α-cristobalite SiO$_2$(101) surface with 4.9 Si-CH$_3$ groups per nm², surface O atom (bonded to 2 Si, and to Al of the adsorbate; 1.5 Å below the adsorbate-free surface's top heavy atom) beside intact adsorbed AlCl3, at a coverage of 0.61/nm²
functional: HSE06 ΔSCF on r2SCAN+rVV10 geometries
remark: its lab check passed, but had no case like this
O 1s BE (vs. E$_{vac}$ of the adsorbate-free surface, one-point calibration to experiment): 538.27 eV
O 1s core-level shift with respect to the substrate line: 1.52 eV